DFT results

Within MACE-MPA-0 (machine-learned potential), LaNpAu4Ge4 (No. 65) (remark: doubtful: the cell and its end members may not have kept one structure) is found to have a NpAu2Ge2–LaAu2Ge2 mixing energy (I4/mmm endmembers as reference) of 7.260 meV/atom.